First-principles data

formula & symmetry & theory & formation energy [eV per atom] \\
\hline
ordered Mg$_{0.8}$Zn$_{0.2}$Te & I$\bar{4}$m2, no. 119 & PBEsol & -0.73 \\